Calculated properties

When Li3PO4 (Pmn21) is measured, the refractive index is 1.557 (lithiophosphate, at 589 nm, middle principal value). With an independent-particle absorption spectrum (r2SCAN, shifted to HSE06's gap), we obtain for beta-lithium orthophosphate (Pmn2<sub>1</sub>) (gap: HSE06, wavelength: 589, thickness: 500) a calculated height of the onset of absorption above the band gap of 0.76 eV, a spread of the onset of absorption between polarisations of 0.09 eV, an absorption coefficient at 589 nm of 0.00 per μm, a limiting solar efficiency of a film 500 nm thick of 0.0 %, a refractive index at 589 nm of 1.57 and a birefringence at 589 nm of 0.003.